Simulation summary

When TlCdFI2 [P21/m] (on the lattice of TlCdFBr2) is calculated with r²SCAN+rVV10, the lowest optical phonon at the zone centre (negative if imaginary) is 37.20 cm⁻¹.
When ZnTiN2 [I-42d] (+1.5% biaxial strain in the (001) plane) is calculated with DFT-LDA, the calculated band gap is 1.70 eV.
We ran SevenNet-l3i5 (machine-learned potential) on GdSnAl3 [I4mm] (same cell size and shape as GdGaAl3) and found that its lowest optical phonon at the zone centre (negative if imaginary) is -52.53 cm⁻¹.
When B4P2AsSb [P-4m2] is calculated with HISS, the volume is 13.3 Å³ per atom.
We ran r2SCAN meta-GGA on CuAgIn2S4 [I-4] and found that its volume is 22.8 Å³ per atom.
When Zr3Sc3Ru2Pt4 [I4/mmm] is calculated with DFT (PBEsol), the density of states within about 0.4 eV of the Fermi level is 0.636 states/eV per atom and the highest zone-centre vibration of the computed cell is 268.5 cm⁻¹.
When cubic ZrN (-1.5% (111) biaxial strain) is calculated with TM, the resistivity times mean free path, ρλ (in the basal plane) is 6.891 10⁻¹⁶ Ω m², the resistivity times mean free path, ρλ (along c) is 6.776 10⁻¹⁶ Ω m², the energy relative to the unstrained cell is 7.163 meV/atom and the mean in-plane stress, positive in tension is -6.502 GPa.
When Sc2TiAlO [P4/mmm] is calculated with HSE06 hybrid DFT, the bulk modulus is 123 GPa.